- orthorhombic MoPtNi2 (Pnma), Al_{Pt} center, 1 in 8: vdW-DF2 (remark: doubtful: it includes the strain energy of another functional's geometry) substitutional energy -0.19 eV
- trigonal Ti2HfCN2 (P-3m1), S_{N} center (site 3 of 3), 1 in 16: PBEsol substitutional energy 3.07 eV
- cubic TiNiCuZn (F-43m), Pt_{Cu} center, 1 in 8: SevenNet-l3i5 (machine-learned potential) substitutional energy -0.68 eV
- monoclinic scandium sesquiselenide (C2/m), I_{Se} center (site 1 of 2), 1 in 18: PBEsol (remark: doubtful) substitutional energy 0.37 eV
- two-layer pseudowollastonite (CaSiO3) (C2/c), Lu substituting for Ca (site 2 of 2), 1 in 6: PBEsol substitutional energy 1.77 eV
- rhombohedral SrTi4O8 (R-3m), Y_{Sr} center, 1 in 4: r²SCAN substitutional energy 0.00 eV
- cinnabar-type mercury(II) selenide (P3221), C_{Se} center, 1 in 12: SevenNet-l3i5+D3(BJ) (machine-learned potential) substitutional energy 4.25 eV
- Ag9Cu3Sn4 (Pm), Sb substituting for Sn (site 4 of 4), 1 in 8: PET-OMAD-S (machine-learned potential) substitutional energy 0.29 eV